Computed values

Ga3FeMg2 [No. 194], (10-10)-oriented surface, film thickness 4.5 Å
functional: DFT-HSE06
remark: doubtful: it includes the strain energy of another functional's geometry
specific surface energy: 0.68 J m-2

Ru2RhPt [P4mm], (110) surface, 3.8 Å film
functional: DFT-PBEsol
specific surface energy: 2.91 J m-2